Relaxed structures from a DFT study of Cr on Si's site at the threading edge (a-type) dislocation in SiC (P63mc)

They can include metastable forms and reference structures, such as a clean host or a free molecule. Learned potentials proposed many of the starting structures, and made any amorphous part.

The defect in the dipole's cell (C240CrSi239, net moment 2 μB), relaxed in r2SCAN:
480
Lattice="13.9724 -16.1839 0.0157 16.7774 16.1839 -0.0009 0 0 10.0766" pbc="T T T"
Si 3.011 -3.268 0.006
Si 8.906 -3.334 0.008
Si 11.856 -3.202 0.007
Si 9.949 -0.528 0.007
Si 16.023 -0.385 0.008
Si 26.494 -0.404 0.013
Si 23.333 -0.293 0.02
Si 4.047 2.111 0.01
Si 7.646 2.096 0.022
Si 9.007 4.911 0.001
Si 21.185 5.194 0.008
Si 16.813 13.051 0.001
Si 4.811 -0.771 0.076
Si 7.117 -0.804 0.112
Si 19.166 -0.25 0.071
C 19.711 2.604 1.843
C 14.841 -13.964 1.9
C 10.425 -11.253 1.89
C 13.494 -11.274 1.898
C 16.626 -11.309 1.907
C 8.999 -8.596 1.883
C 12.038 -8.607 1.892
C 15.117 -8.587 1.9
C 18.234 -8.563 1.906
C 21.331 -8.542 1.909
C 7.485 -6.011 1.877
C 10.506 -5.966 1.887
C 13.533 -5.906 1.895
C 16.622 -5.842 1.899
C 22.9 -5.762 1.906
C 19.763 -5.726 1.912
C 5.961 -3.472 1.85
C 8.912 -3.371 1.884
C 3.026 -3.261 1.888
C 11.856 -3.228 1.896
C 14.89 -3.166 1.897
C 18.027 -3.051 1.902
C 24.613 -3.08 1.908
C 21.386 -2.947 1.894
C 7.307 -0.766 1.935
C 4.682 -0.678 1.927
C 10.037 -0.55 1.886
C 1.838 -0.49 1.875
C 12.972 -0.459 1.89
C 15.981 -0.393 1.895
C 26.525 -0.412 1.902
C 29.589 -0.442 1.898
C 23.421 -0.313 1.903
C 18.966 -0.125 1.891
C 4.101 2.101 1.896
C 7.499 2.055 1.903
C 10.772 2.208 1.893
C 13.878 2.296 1.883
C 25.482 2.302 1.883
C 28.509 2.251 1.893
C 16.848 2.402 1.864
C 22.588 2.486 1.856
C 5.817 4.816 1.893
C 8.974 4.883 1.901
C 12.099 4.968 1.89
C 15.154 5.037 1.881
C 24.193 5.027 1.877
C 18.147 5.119 1.872
C 21.179 5.137 1.881
C 22.725 7.648 1.878
C 10.466 7.668 1.892
C 13.556 7.695 1.891
C 16.611 7.721 1.886
C 19.652 7.695 1.879
C 21.202 10.217 1.875
C 18.179 10.334 1.882
C 12.054 10.386 1.888
C 15.137 10.386 1.89
C 16.82 13.036 1.887
C 13.762 13.066 1.887
Si 13.206 -14.858 2.528
Si 11.917 -12.162 2.526
Si 15.016 -12.182 2.524
Si 10.499 -9.494 2.525
Si 13.565 -9.494 2.526
Si 16.67 -9.491 2.526
Si 19.788 -9.509 2.526
Si 9.002 -6.861 2.523
Si 5.949 -6.82 2.522
Si 12.032 -6.84 2.524
Si 15.097 -6.784 2.525
Si 18.217 -6.71 2.527
Si 21.327 -6.681 2.532
Si 7.457 -4.296 2.515
Si 4.452 -4.248 2.516
Si 10.426 -4.217 2.522
Si 13.416 -4.12 2.523
Si 16.515 -4.031 2.524
Si 26.139 -4.007 2.535
Si 22.97 -3.94 2.549
Si 19.726 -3.846 2.54
Si 5.983 -1.77 2.511
Si 8.734 -1.628 2.52
Si 3.194 -1.5 2.534
Si 11.574 -1.442 2.52
Si 14.563 -1.377 2.513
Si 17.681 -1.25 2.5
Si 24.903 -1.304 2.544
Si 27.999 -1.344 2.533
Si 5.701 0.984 2.473
Si 9.28 1.168 2.505
Si 2.367 1.258 2.506
Si 12.437 1.316 2.512
Si 15.472 1.389 2.506
Si 23.921 1.445 2.535
Si 26.918 1.357 2.529
Si 18.394 1.535 2.481
Si 4.206 3.917 2.501
Si 7.417 3.893 2.5
Si 10.589 4.013 2.51
Si 13.679 4.087 2.513
Si 25.645 4.07 2.523
Si 16.695 4.163 2.508
Si 22.657 4.229 2.53
Si 19.667 4.305 2.526
Si 8.926 6.72 2.516
Si 12.029 6.771 2.514
Si 15.098 6.811 2.513
Si 18.128 6.849 2.518
Si 21.182 6.85 2.524
Si 24.233 6.763 2.523
Si 19.666 9.418 2.521
Si 10.481 9.488 2.518
Si 13.586 9.485 2.515
Si 16.64 9.478 2.516
Si 18.27 12.083 2.521
Si 15.258 12.156 2.517
Si 17.063 14.809 2.517
Si 21.101 1.824 2.648
Si 21.885 -1.258 2.659
C 5.961 -1.86 4.328
C 13.257 -14.863 4.426
C 11.941 -12.169 4.421
C 15.034 -12.185 4.424
C 10.507 -9.503 4.416
C 13.574 -9.5 4.421
C 16.676 -9.494 4.428
C 19.79 -9.523 4.435
C 9.005 -6.872 4.406
C 12.031 -6.852 4.416
C 5.945 -6.83 4.402
C 15.094 -6.792 4.425
C 18.218 -6.716 4.434
C 21.328 -6.694 4.438
C 4.446 -4.277 4.388
C 7.457 -4.327 4.392
C 10.422 -4.242 4.405
C 13.394 -4.135 4.418
C 16.497 -4.041 4.429
C 26.164 -4.018 4.435
C 19.735 -3.834 4.444
C 8.759 -1.705 4.401
C 3.238 -1.522 4.408
C 11.53 -1.47 4.414
C 14.506 -1.404 4.41
C 28.061 -1.355 4.426
C 17.604 -1.303 4.396
C 21.971 -1.286 4.406
C 24.98 -1.307 4.429
C 5.65 1.061 4.416
C 9.256 1.17 4.422
C 2.406 1.262 4.416
C 12.383 1.305 4.418
C 26.972 1.348 4.421
C 15.41 1.378 4.412
C 23.972 1.421 4.413
C 18.312 1.574 4.393
C 21.125 1.681 4.386
C 4.21 3.925 4.411
C 7.408 3.865 4.415
C 10.575 4.001 4.415
C 13.659 4.073 4.413
C 25.662 4.059 4.417
C 16.674 4.16 4.407
C 22.673 4.219 4.405
C 19.653 4.286 4.402
C 8.919 6.704 4.419
C 12.024 6.756 4.41
C 15.093 6.801 4.407
C 18.123 6.841 4.399
C 21.178 6.84 4.401
C 24.239 6.761 4.407
C 19.664 9.407 4.4
C 10.49 9.469 4.423
C 13.596 9.475 4.412
C 16.648 9.471 4.402
C 15.285 12.148 4.406
C 18.288 12.073 4.401
C 17.118 14.795 4.412
C 22.985 -3.98 4.457
Si 14.873 -13.97 5.047
Si 10.439 -11.263 5.045
Si 13.509 -11.282 5.044
Si 16.633 -11.314 5.04
Si 9.002 -8.603 5.044
Si 12.041 -8.616 5.044
Si 15.118 -8.595 5.044
Si 18.235 -8.574 5.045
Si 21.329 -8.555 5.048
Si 7.481 -6.031 5.042
Si 10.5 -5.983 5.044
Si 13.522 -5.917 5.043
Si 16.613 -5.852 5.045
Si 19.765 -5.737 5.045
Si 5.956 -3.519 5.046
Si 8.901 -3.426 5.049
Si 3.05 -3.277 5.035
Si 11.826 -3.245 5.042
Si 14.857 -3.18 5.042
Si 18.008 -3.07 5.048
Si 4.795 -0.696 5.002
Si 12.898 -0.471 5.046
Si 15.871 -0.38 5.046
Si 26.597 -0.423 5.047
Si 23.49 -0.344 5.027
Si 7.49 2.013 5.039
Si 4.102 2.114 5.023
Si 10.745 2.203 5.038
Si 28.547 2.241 5.048
Si 13.834 2.285 5.041
Si 25.516 2.287 5.048
Si 16.795 2.411 5.049
Si 22.596 2.462 5.032
Si 19.73 2.552 5.037
Si 5.816 4.804 5.031
Si 8.964 4.86 5.027
Si 12.087 4.956 5.034
Si 15.14 5.031 5.037
Si 24.202 5.024 5.044
Si 18.143 5.111 5.042
Si 21.177 5.116 5.033
Si 22.721 7.637 5.041
Si 10.468 7.652 5.034
Si 13.557 7.686 5.024
Si 16.61 7.717 5.025
Si 19.65 7.686 5.039
Si 21.2 10.203 5.04
Si 18.189 10.327 5.037
Si 12.069 10.377 5.037
Si 15.153 10.377 5.025
Si 16.853 13.028 5.036
Si 13.799 13.059 5.035
Si 22.914 -5.784 5.055
Si 24.644 -3.084 5.05
Si 21.442 -2.938 5.064
Si 7.276 -1.028 5.099
Si 9.963 -0.567 5.063
Si 1.916 -0.499 5.057
Si 29.656 -0.451 5.054
Si 18.676 -0.058 5.105
C 14.863 -13.965 6.942
C 13.502 -11.27 6.934
C 16.625 -11.307 6.936
C 10.437 -11.248 6.931
C 9.007 -8.579 6.924
C 12.04 -8.597 6.931
C 15.116 -8.586 6.937
C 18.233 -8.577 6.944
C 21.328 -8.552 6.947
C 7.487 -5.999 6.916
C 10.498 -5.948 6.925
C 13.524 -5.898 6.933
C 16.617 -5.847 6.942
C 19.754 -5.744 6.946
C 5.957 -3.497 6.907
C 8.874 -3.353 6.914
C 3.045 -3.274 6.905
C 11.819 -3.221 6.926
C 14.865 -3.165 6.933
C 18.009 -3.069 6.943
C 24.598 -3.066 6.949
C 5.136 -0.781 6.876
C 6.775 -0.808 6.888
C 9.807 -0.553 6.94
C 2.039 -0.502 6.939
C 12.87 -0.468 6.932
C 15.908 -0.409 6.925
C 26.599 -0.416 6.938
C 29.678 -0.447 6.942
C 18.944 -0.304 6.89
C 23.552 -0.338 6.913
C 4.105 2.117 6.926
C 7.581 2.088 6.936
C 10.79 2.222 6.934
C 28.539 2.249 6.937
C 13.871 2.291 6.931
C 25.515 2.302 6.933
C 16.86 2.371 6.929
C 22.628 2.548 6.895
C 19.738 2.584 6.9
C 5.827 4.796 6.932
C 8.99 4.896 6.923
C 12.101 4.971 6.926
C 15.16 5.031 6.925
C 18.157 5.119 6.918
C 24.207 5.057 6.922
C 21.18 5.176 6.901
C 10.457 7.677 6.93
C 13.51 7.669 6.905
C 16.651 7.708 6.901
C 19.652 7.714 6.914
C 22.726 7.672 6.916
C 21.2 10.226 6.913
C 18.188 10.346 6.917
C 12.052 10.396 6.932
C 15.156 10.45 6.904
C 16.855 13.048 6.92
C 13.776 13.076 6.925
C 22.881 -5.746 6.955
C 21.318 -2.883 6.965
Si 4.583 -2.489 7.546
Si 22.33 0.846 7.535
Si 20.118 0.904 7.545
Si 21.194 3.482 7.548
Si 16.518 -13.109 7.569
Si 13.353 -13.048 7.568
Si 11.988 -10.369 7.565
Si 15.08 -10.389 7.565
Si 18.226 -10.431 7.567
Si 8.963 -10.313 7.565
Si 7.491 -7.713 7.563
Si 10.523 -7.704 7.564
Si 13.567 -7.69 7.564
Si 16.661 -7.67 7.565
Si 19.775 -7.612 7.567
Si 22.87 -7.593 7.573
Si 5.96 -5.181 7.564
Si 8.965 -5.098 7.567
Si 11.97 -5.006 7.563
Si 15.026 -4.965 7.563
Si 18.138 -4.887 7.564
Si 24.486 -4.866 7.569
Si 21.315 -4.779 7.571
Si 7.346 -2.547 7.569
Si 10.249 -2.333 7.564
Si 13.259 -2.258 7.561
Si 16.335 -2.2 7.561
Si 26.25 -2.187 7.568
Si 19.525 -2.075 7.555
Si 23.075 -2.08 7.569
Si 3.758 0.343 7.566
Si 8.09 0.336 7.586
Si 0.56 0.448 7.56
Si 11.231 0.448 7.569
Si 14.288 0.514 7.568
Si 25.153 0.536 7.567
Si 28.206 0.481 7.57
Si 17.28 0.613 7.577
Si 5.836 2.927 7.569
Si 9.121 3.089 7.558
Si 12.271 3.185 7.56
Si 27.068 3.172 7.567
Si 15.313 3.259 7.564
Si 24.126 3.325 7.56
Si 18.251 3.392 7.56
Si 7.385 5.772 7.553
Si 10.516 5.857 7.555
Si 13.606 5.906 7.559
Si 16.637 5.971 7.563
Si 19.658 5.998 7.56
Si 22.715 5.958 7.561
Si 21.193 8.514 7.56
Si 12.007 8.596 7.558
Cr 15.083 8.622 7.553
Si 18.149 8.604 7.561
Si 19.734 11.166 7.556
Si 13.627 11.295 7.559
Si 16.715 11.28 7.558
Si 18.429 13.911 7.556
Si 15.381 13.965 7.554
C 8.952 -10.308 9.447
C 7.493 -7.696 9.443
C 5.964 -5.15 9.435
C 8.982 -5.079 9.449
C 4.526 -2.475 9.429
C 7.404 -2.505 9.434
C 3.569 0.37 9.435
C 8.289 0.375 9.442
C 11.345 0.472 9.449
C 17.443 0.613 9.443
C 20.405 0.896 9.429
C 22.036 0.857 9.428
C 15.358 3.276 9.444
C 24.092 3.327 9.433
C 18.29 3.395 9.424
C 21.198 3.532 9.415
C 16.652 5.981 9.445
C 19.662 6.015 9.438
C 22.718 5.977 9.439
C 21.196 8.526 9.441
C 18.142 8.606 9.447
C 19.717 11.17 9.445
C 18.377 13.919 9.447
C 15.332 13.971 9.449
C 14.434 -15.723 9.46
C 16.489 -13.1 9.472
C 13.316 -13.038 9.463
C 11.974 -10.36 9.457
C 15.07 -10.381 9.466
C 18.226 -10.431 9.473
C 10.524 -7.695 9.452
C 13.569 -7.679 9.461
C 16.665 -7.662 9.467
C 19.774 -7.602 9.474
C 22.873 -7.587 9.475
C 11.986 -4.989 9.457
C 15.044 -4.95 9.461
C 18.151 -4.872 9.467
C 24.473 -4.859 9.47
C 21.314 -4.779 9.477
C 10.301 -2.308 9.453
C 13.312 -2.24 9.458
C 16.388 -2.181 9.462
C 26.204 -2.183 9.469
C 19.579 -2.054 9.48
C 23.022 -2.085 9.475
C 14.39 0.531 9.455
C 25.024 0.55 9.464
C 28.122 0.49 9.463
C 5.84 2.886 9.466
C 9.155 3.107 9.465
C 12.316 3.205 9.456
C 27.03 3.184 9.454
C 7.387 5.775 9.461
C 10.528 5.869 9.458
C 13.621 5.925 9.452
C 12.011 8.604 9.455
C 15.093 8.625 9.506
C 13.613 11.301 9.454
C 16.69 11.282 9.451
Si 14.811 -13.96 10.086
Si 13.481 -11.264 10.085
Si 16.609 -11.302 10.087
Si 10.416 -11.239 10.083
Si 8.998 -8.572 10.082
Si 12.035 -8.59 10.082
Si 15.112 -8.579 10.083
Si 18.233 -8.571 10.085
Si 21.331 -8.543 10.088
Si 7.487 -5.977 10.082
Si 10.506 -5.941 10.082
Si 13.534 -5.886 10.081
Si 16.626 -5.835 10.081
Si 19.755 -5.742 10.087
Si 22.883 -5.74 10.085
Si 5.957 -3.434 10.065
Si 14.902 -3.147 10.081
Si 24.572 -3.052 10.087
Si 18.044 -3.047 10.08
Si 21.321 -2.912 10.073
Si 1.906 -0.493 10.069
Si 12.963 -0.449 10.082
Si 29.593 -0.438 10.088
Si 10.847 2.238 10.079
Si 13.931 2.308 10.075
Si 25.457 2.313 10.08
Si 28.485 2.256 10.084
Si 16.927 2.383 10.066
Si 22.562 2.533 10.063
Si 19.812 2.573 10.059
Si 5.827 4.795 10.071
Si 12.125 4.992 10.075
Si 15.181 5.046 10.074
Si 18.181 5.123 10.074
Si 24.186 5.053 10.077
Si 10.471 7.686 10.073
Si 13.562 7.711 10.076
Si 16.622 7.731 10.079
Si 19.654 7.726 10.08
Si 22.729 7.683 10.08
Si 21.203 10.246 10.079
Si 18.174 10.348 10.078
Si 12.043 10.406 10.073
Si 15.135 10.404 10.077
Si 13.743 13.083 10.074

The defect in the dipole's cell (C240CrSi239, charge +1, net moment 1 μB), relaxed in r2SCAN:
480
Lattice="13.9724 -16.1839 0.0157 16.7774 16.1839 -0.0009 0 0 10.0766" pbc="T T T"
Si 19.749 -5.744 0.012
Si 3.005 -3.272 0.004
Si 8.901 -3.33 0.008
Si 11.849 -3.2 0.008
Si 21.307 -2.901 0.026
Si 9.945 -0.523 0.007
Si 12.96 -0.448 0.008
Si 16.02 -0.396 0.015
Si 23.329 -0.292 0.049
Si 4.051 2.108 0.011
Si 7.651 2.1 0.024
Si 10.851 2.243 0.005
Si 9.012 4.916 0.002
Si 4.803 -0.774 0.076
Si 7.11 -0.802 0.11
Si 19.175 -0.275 0.073
C 5.955 -3.474 1.848
C 22.636 2.528 1.835
C 19.729 2.578 1.835
C 14.848 -13.967 1.898
C 13.5 -11.275 1.896
C 16.631 -11.313 1.907
C 10.437 -11.245 1.886
C 9.003 -8.589 1.88
C 12.041 -8.603 1.891
C 15.118 -8.59 1.9
C 18.233 -8.567 1.907
C 21.333 -8.536 1.91
C 7.483 -6.01 1.874
C 10.504 -5.96 1.886
C 13.529 -5.905 1.895
C 16.614 -5.849 1.9
C 19.75 -5.734 1.912
C 22.886 -5.734 1.909
C 8.905 -3.363 1.884
C 3.018 -3.268 1.886
C 11.85 -3.223 1.897
C 14.882 -3.169 1.9
C 18.007 -3.067 1.905
C 24.594 -3.063 1.902
C 21.333 -2.924 1.92
C 7.292 -0.757 1.936
C 4.673 -0.684 1.926
C 1.832 -0.495 1.874
C 10.034 -0.542 1.887
C 12.976 -0.457 1.893
C 15.996 -0.399 1.902
C 26.519 -0.408 1.9
C 29.584 -0.444 1.897
C 23.412 -0.258 1.933
C 19.04 -0.192 1.938
C 4.111 2.096 1.896
C 7.513 2.06 1.905
C 10.783 2.216 1.896
C 13.89 2.296 1.888
C 25.509 2.323 1.876
C 28.52 2.253 1.889
C 16.873 2.38 1.872
C 5.823 4.816 1.894
C 8.981 4.89 1.902
C 12.106 4.977 1.893
C 15.164 5.031 1.884
C 24.209 5.042 1.871
C 18.157 5.105 1.872
C 21.184 5.136 1.874
C 22.725 7.648 1.874
C 10.467 7.682 1.894
C 13.563 7.7 1.888
C 16.611 7.715 1.881
C 19.65 7.69 1.876
C 21.198 10.214 1.872
C 18.174 10.328 1.881
C 12.049 10.395 1.887
C 15.134 10.377 1.884
C 16.812 13.03 1.885
C 13.755 13.064 1.886
Si 13.215 -14.861 2.525
Si 11.927 -12.16 2.522
Si 15.022 -12.185 2.523
Si 10.505 -9.487 2.522
Si 13.567 -9.495 2.525
Si 16.671 -9.496 2.526
Si 19.79 -9.508 2.526
Si 9.001 -6.855 2.521
Si 5.946 -6.818 2.519
Si 12.029 -6.837 2.524
Si 15.091 -6.79 2.525
Si 18.209 -6.719 2.527
Si 21.322 -6.672 2.528
Si 4.446 -4.251 2.514
Si 7.452 -4.294 2.514
Si 10.418 -4.211 2.522
Si 13.405 -4.122 2.525
Si 16.499 -4.045 2.526
Si 26.123 -3.996 2.53
Si 19.713 -3.854 2.529
Si 22.925 -3.878 2.529
Si 5.973 -1.775 2.51
Si 8.725 -1.618 2.522
Si 3.187 -1.507 2.532
Si 11.57 -1.439 2.522
Si 14.561 -1.383 2.519
Si 17.677 -1.283 2.513
Si 24.869 -1.287 2.527
Si 27.993 -1.346 2.528
Si 5.72 0.969 2.47
Si 9.289 1.18 2.506
Si 2.374 1.253 2.504
Si 12.442 1.319 2.516
Si 15.479 1.382 2.512
Si 26.933 1.361 2.521
Si 18.419 1.505 2.492
Si 23.958 1.467 2.513
Si 4.213 3.913 2.501
Si 7.424 3.897 2.502
Si 10.595 4.021 2.512
Si 13.684 4.089 2.516
Si 25.664 4.084 2.517
Si 16.705 4.152 2.511
Si 19.681 4.291 2.515
Si 22.676 4.253 2.516
Si 8.929 6.728 2.516
Si 12.033 6.783 2.517
Si 15.101 6.809 2.517
Si 18.128 6.843 2.516
Si 24.24 6.774 2.518
Si 21.182 6.852 2.518
Si 19.663 9.415 2.518
Si 10.47 9.51 2.515
Si 13.582 9.489 2.516
Si 16.637 9.472 2.518
Si 15.251 12.149 2.516
Si 18.264 12.078 2.519
Si 17.058 14.804 2.514
Si 21.167 1.815 2.564
Cr 21.497 -0.92 2.67
C 5.953 -1.865 4.327
C 21.172 1.708 4.327
C 13.264 -14.867 4.424
C 11.946 -12.169 4.418
C 15.039 -12.188 4.423
C 10.509 -9.499 4.413
C 13.574 -9.502 4.42
C 16.677 -9.497 4.428
C 19.792 -9.52 4.435
C 9.001 -6.871 4.404
C 12.026 -6.85 4.415
C 5.942 -6.832 4.399
C 15.086 -6.797 4.425
C 18.21 -6.721 4.435
C 21.322 -6.681 4.437
C 4.44 -4.282 4.386
C 7.452 -4.327 4.39
C 10.413 -4.238 4.405
C 13.385 -4.137 4.42
C 16.481 -4.055 4.431
C 26.151 -4.01 4.432
C 22.958 -3.914 4.445
C 19.71 -3.842 4.443
C 8.748 -1.695 4.401
C 3.23 -1.53 4.406
C 11.522 -1.467 4.416
C 14.492 -1.409 4.415
C 28.055 -1.36 4.422
C 17.568 -1.331 4.402
C 24.969 -1.309 4.415
C 21.882 -1.208 4.387
C 5.665 1.052 4.415
C 9.263 1.179 4.423
C 2.412 1.257 4.415
C 12.387 1.307 4.421
C 26.984 1.348 4.415
C 15.415 1.373 4.417
C 24.003 1.439 4.403
C 18.327 1.54 4.402
C 4.217 3.922 4.411
C 7.414 3.87 4.416
C 10.581 4.009 4.417
C 13.663 4.074 4.416
C 16.683 4.145 4.41
C 25.673 4.066 4.412
C 19.674 4.25 4.394
C 22.678 4.217 4.394
C 8.922 6.713 4.419
C 12.028 6.771 4.417
C 15.096 6.798 4.412
C 18.126 6.824 4.401
C 21.178 6.832 4.396
C 24.238 6.76 4.402
C 19.661 9.399 4.396
C 10.475 9.496 4.421
C 13.59 9.478 4.414
C 16.644 9.46 4.405
C 15.277 12.136 4.409
C 18.282 12.065 4.399
C 17.112 14.787 4.41
Si 14.881 -13.973 5.046
Si 10.451 -11.257 5.043
Si 13.515 -11.283 5.043
Si 16.638 -11.318 5.04
Si 9.004 -8.6 5.042
Si 12.043 -8.614 5.043
Si 15.117 -8.599 5.044
Si 18.234 -8.579 5.046
Si 21.331 -8.551 5.048
Si 7.478 -6.029 5.04
Si 10.496 -5.979 5.043
Si 13.516 -5.92 5.044
Si 16.603 -5.863 5.047
Si 19.752 -5.749 5.048
Si 5.95 -3.521 5.045
Si 8.891 -3.419 5.048
Si 3.044 -3.283 5.033
Si 11.817 -3.243 5.044
Si 14.844 -3.187 5.046
Si 4.786 -0.704 5.001
Si 26.604 -0.418 5.043
Si 23.547 -0.302 5.014
Si 7.498 2.018 5.039
Si 4.111 2.109 5.023
Si 10.749 2.21 5.04
Si 28.56 2.242 5.045
Si 13.835 2.288 5.046
Si 25.546 2.301 5.047
Si 19.73 2.521 5.047
Si 22.648 2.475 5.038
Si 5.821 4.804 5.031
Si 8.968 4.867 5.029
Si 12.089 4.967 5.036
Si 15.143 5.027 5.04
Si 24.215 5.029 5.041
Si 18.152 5.092 5.041
Si 21.184 5.112 5.031
Si 22.72 7.637 5.038
Si 10.465 7.667 5.034
Si 13.562 7.692 5.036
Si 16.612 7.707 5.037
Si 19.65 7.68 5.036
Si 21.195 10.199 5.038
Si 18.185 10.321 5.035
Si 12.063 10.384 5.036
Si 15.149 10.369 5.036
Si 16.847 13.021 5.035
Si 13.795 13.056 5.033
Si 22.897 -5.757 5.05
Si 17.982 -3.092 5.056
Si 24.64 -3.075 5.052
Si 21.38 -2.968 5.058
Si 7.26 -1.015 5.095
Si 9.955 -0.56 5.064
Si 1.912 -0.504 5.056
Si 12.886 -0.47 5.051
Si 29.655 -0.453 5.052
Si 15.845 -0.386 5.057
Si 18.608 -0.096 5.133
Si 16.799 2.399 5.057
C 14.867 -13.968 6.94
C 13.506 -11.271 6.933
C 16.629 -11.309 6.936
C 10.443 -11.245 6.928
C 9.007 -8.576 6.921
C 12.041 -8.596 6.929
C 15.116 -8.588 6.937
C 18.234 -8.578 6.945
C 21.333 -8.547 6.947
C 7.484 -5.998 6.914
C 10.494 -5.945 6.924
C 13.52 -5.899 6.934
C 16.611 -5.852 6.944
C 19.748 -5.744 6.948
C 5.951 -3.498 6.906
C 3.037 -3.28 6.903
C 8.868 -3.349 6.913
C 11.813 -3.219 6.927
C 14.858 -3.167 6.935
C 17.997 -3.076 6.948
C 24.592 -3.06 6.948
C 5.129 -0.784 6.875
C 6.768 -0.807 6.889
C 2.033 -0.51 6.937
C 9.804 -0.548 6.942
C 12.867 -0.466 6.935
C 29.676 -0.451 6.939
C 15.905 -0.411 6.936
C 26.596 -0.419 6.933
C 18.938 -0.316 6.901
C 23.542 -0.335 6.895
C 4.109 2.114 6.926
C 7.586 2.091 6.937
C 10.796 2.23 6.936
C 28.545 2.248 6.934
C 13.877 2.294 6.936
C 25.525 2.305 6.929
C 16.867 2.363 6.936
C 22.637 2.547 6.892
C 19.748 2.57 6.899
C 5.832 4.797 6.933
C 8.996 4.902 6.925
C 12.111 4.987 6.928
C 15.167 5.032 6.926
C 18.163 5.114 6.915
C 24.211 5.059 6.916
C 21.184 5.172 6.896
C 10.468 7.687 6.93
C 13.567 7.706 6.927
C 16.615 7.724 6.919
C 19.648 7.709 6.911
C 22.724 7.671 6.912
C 21.195 10.223 6.91
C 18.18 10.337 6.914
C 12.051 10.4 6.93
C 15.144 10.385 6.923
C 16.844 13.032 6.918
C 13.775 13.067 6.922
C 22.876 -5.73 6.951
C 21.299 -2.863 6.954
Si 4.576 -2.493 7.545
Si 22.337 0.85 7.542
Si 21.201 3.482 7.544
Si 16.523 -13.111 7.569
Si 13.361 -13.048 7.566
Si 11.995 -10.367 7.563
Si 15.084 -10.391 7.565
Si 18.229 -10.434 7.567
Si 8.971 -10.309 7.562
Si 7.491 -7.71 7.56
Si 10.524 -7.7 7.563
Si 13.568 -7.691 7.564
Si 16.66 -7.675 7.567
Si 19.775 -7.616 7.569
Si 22.875 -7.586 7.572
Si 5.955 -5.181 7.562
Si 8.961 -5.094 7.566
Si 11.966 -5.004 7.563
Si 15.02 -4.969 7.565
Si 18.129 -4.896 7.568
Si 24.486 -4.862 7.569
Si 21.306 -4.78 7.574
Si 7.338 -2.544 7.568
Si 10.242 -2.329 7.564
Si 13.252 -2.258 7.563
Si 16.323 -2.207 7.568
Si 26.253 -2.191 7.567
Si 19.507 -2.086 7.564
Si 23.069 -2.078 7.57
Si 3.755 0.341 7.566
Si 8.085 0.338 7.586
Si 0.56 0.446 7.559
Si 11.228 0.454 7.571
Si 14.282 0.516 7.575
Si 25.162 0.542 7.566
Si 28.21 0.481 7.569
Si 17.275 0.607 7.595
Si 20.117 0.89 7.552
Si 5.84 2.927 7.57
Si 9.125 3.094 7.559
Si 12.276 3.196 7.563
Si 27.082 3.177 7.566
Si 15.316 3.261 7.57
Si 24.141 3.331 7.555
Si 18.256 3.389 7.56
Si 7.389 5.774 7.555
Si 10.52 5.865 7.556
Si 13.614 5.921 7.558
Si 16.643 5.975 7.558
Si 19.662 5.996 7.557
Si 22.72 5.96 7.557
Si 21.189 8.513 7.557
Si 12.019 8.601 7.556
Si 15.097 8.615 7.556
Si 18.142 8.595 7.555
Si 19.726 11.16 7.555
Si 13.632 11.288 7.554
Si 16.702 11.264 7.554
Si 18.421 13.902 7.554
Si 15.378 13.96 7.552
C 8.959 -10.303 9.442
C 7.493 -7.695 9.44
C 5.96 -5.151 9.433
C 8.979 -5.076 9.448
C 4.519 -2.478 9.427
C 7.398 -2.502 9.434
C 3.564 0.369 9.434
C 8.286 0.377 9.443
C 20.413 0.885 9.435
C 22.042 0.862 9.43
C 27.041 3.189 9.449
C 24.107 3.335 9.422
C 18.297 3.387 9.423
C 21.203 3.529 9.409
C 16.658 5.978 9.442
C 19.665 6.011 9.435
C 22.722 5.976 9.434
C 21.194 8.523 9.438
C 15.096 8.621 9.448
C 18.139 8.601 9.442
C 19.712 11.165 9.443
C 13.613 11.296 9.45
C 16.685 11.273 9.447
C 18.37 13.913 9.445
C 15.328 13.969 9.447
C 14.431 -15.725 9.458
C 16.493 -13.102 9.472
C 13.322 -13.038 9.46
C 11.981 -10.358 9.455
C 15.074 -10.382 9.466
C 18.23 -10.432 9.474
C 10.526 -7.691 9.45
C 13.57 -7.678 9.46
C 16.665 -7.665 9.468
C 19.774 -7.601 9.475
C 22.876 -7.577 9.476
C 11.984 -4.986 9.457
C 15.04 -4.952 9.463
C 18.144 -4.877 9.47
C 24.47 -4.852 9.469
C 21.306 -4.769 9.478
C 10.296 -2.304 9.453
C 13.308 -2.238 9.46
C 16.38 -2.186 9.466
C 26.201 -2.183 9.466
C 19.565 -2.061 9.481
C 23.011 -2.076 9.478
C 11.346 0.476 9.452
C 14.394 0.529 9.461
C 28.121 0.49 9.46
C 17.454 0.601 9.468
C 25.023 0.553 9.463
C 5.846 2.886 9.467
C 9.162 3.111 9.466
C 12.324 3.21 9.459
C 15.368 3.271 9.451
C 7.391 5.778 9.462
C 10.534 5.876 9.46
C 13.631 5.93 9.453
C 12.019 8.609 9.454
Si 22.582 2.545 10.047
Si 19.819 2.567 10.048
Si 14.817 -13.962 10.085
Si 13.487 -11.264 10.083
Si 16.613 -11.304 10.087
Si 10.425 -11.234 10.079
Si 9.001 -8.567 10.079
Si 12.037 -8.588 10.081
Si 15.112 -8.581 10.083
Si 18.233 -8.574 10.085
Si 21.333 -8.539 10.088
Si 7.484 -5.974 10.079
Si 10.503 -5.937 10.081
Si 13.53 -5.887 10.082
Si 16.62 -5.842 10.082
Si 22.879 -5.73 10.088
Si 5.951 -3.434 10.063
Si 14.892 -3.151 10.083
Si 18.029 -3.058 10.083
Si 24.566 -3.046 10.085
Si 1.902 -0.498 10.068
Si 26.496 -0.404 10.088
Si 29.592 -0.441 10.086
Si 13.935 2.309 10.08
Si 25.473 2.321 10.074
Si 28.495 2.257 10.081
Si 16.934 2.379 10.073
Si 5.832 4.796 10.071
Si 12.131 4.999 10.077
Si 15.187 5.046 10.076
Si 18.186 5.121 10.071
Si 24.196 5.062 10.071
Si 21.19 5.195 10.077
Si 10.475 7.695 10.074
Si 13.571 7.716 10.074
Si 16.619 7.731 10.075
Si 19.652 7.725 10.076
Si 22.729 7.685 10.076
Si 21.2 10.245 10.076
Si 18.17 10.343 10.076
Si 12.043 10.41 10.071
Si 15.133 10.394 10.073
Si 16.808 13.044 10.075
Si 13.742 13.079 10.072
